Calculated properties

- chalcopyrite copper indium diselenide (I-42d), -0.8% uniaxial strain along [110]: PBEsol energy relative to the unstrained cell 0.295 meV/atom, uniaxial stress, positive in tension -0.499 GPa
- K2YBiS4 (P2/m), +2.25% uniaxial strain along [100], other dimensions held: r2SCAN+D3(BJ) energy relative to the unstrained cell 3.889 meV/atom, uniaxial stress, positive in tension 2.085 GPa
- Li₃NbO₄ (lithium orthoniobate) (I4/mmm), +1.5% biaxial strain in the (110) plane: LDA energy relative to the unstrained cell 2.473 meV/atom, mean in-plane stress, positive in tension 3.754 GPa
- NaLi3B2F10 (C2/m), -0.5% biaxial strain in the (001) plane: BEEF-vdW energy relative to the unstrained cell 0.303 meV/atom, mean in-plane stress, positive in tension -0.413 GPa
- MgPb₂SSe₂ (Imm2), +1.5% uniaxial strain along [100]: PET-OMat-S (machine-learned potential) energy relative to the unstrained cell 1.131 meV/atom, uniaxial stress, positive in tension 0.925 GPa
- rock-salt TaC (Fm-3m), +4.5% uniaxial strain along [110]: HSEsol (remark: doubtful) energy relative to the unstrained cell 35.07 meV/atom
- SnCaS₂ (P4/mmm), -3% biaxial strain in the (001) plane: PBEsol energy relative to the unstrained cell 23.64 meV/atom, mean in-plane stress, positive in tension -5.798 GPa
- NaCl-type chromium monocarbide, +1.6% biaxial strain in the (110) plane, other dimensions held: LDA (remark: doubtful) energy relative to the unstrained cell 10.23 meV/atom, mean in-plane stress, positive in tension 12.70 GPa